formula; space group; system; theory; remark; result; measured
InB2Sb3; P3m1; -; PET-OMAD-S (machine-learned potential); -; formation enthalpy 0.38 eV atom⁻¹; -
rock-salt CdTe; Fm-3m; -; r2SCAN; -; "DOS within ~0.2 eV of E_F 0.339 states/eV per atom; average band velocity magnitude at E_F 5.101 10⁵ m/s; Voigt–Reuss–Hill shear modulus 22.49 GPa; VRH-averaged elastic modulus E 59.21 GPa; elastic tensor component C11 91.06 GPa; elastic tensor component C12 35.17 GPa"; "CdTe (F-43m): shear modulus = 14.2 GPa; CdTe (zincblende, F-43m): Young's modulus = 37 GPa"
CuNi2Ir; #63; -; PBE; doubtful; magnetic moment per atom 0.15 μ_B/atom; -
NbBiCa2O6; #38; in the Pb2BiNbO6 lattice; r2SCAN+rVV10; -; calculated direct band gap 2.438 eV; -
VTaSc2O8; #82; +1.5% biaxial strain parallel to (001); PET-MAD-S 1.6 (machine-learned potential); -; "E_strained − E_unstrained 5.577 meV per atom; direction-averaged in-plane stress σ_ip (positive for tension) 5.365 GPa"; -
indium(III) arsenate (InAsO4); #65; -; PBE; -; calculated bandgap energy 0.00 eV; -
Pb3GeO4; #8; -; HSE06@PBE; -; calculated bandgap energy 2.46 eV; -
PtKS6I; #149; +1.5% biaxial strain parallel to (10-10); PBE; -; DOS within ~0.2 eV of E_F 0.847 states/eV per atom; -
Co7Cu; #35; -; PET-OMat-S (machine-learned potential); without LO-TO splitting; highest optical phonon frequency at Γ 278 cm^-1; -
InGaSSe; R3m; -; GW (G0W0@PBEsol); -; calculated direct band gap 1.706 eV; -
magnesite (MgCO3); R-3c; -; r2SCAN+rVV10; -; effective mass of electrons 1.18 m_0; -
beta-H2CoO2; -; under biaxial strain of +1.6% in the (0001) plane, other dimensions fixed; rev-vdW-DF2; doubtful: the average over energy may be far from the value at the Fermi level itself, and can even change the other way; DOS within ~0.2 eV of E_F 0.994 states/eV per atom; -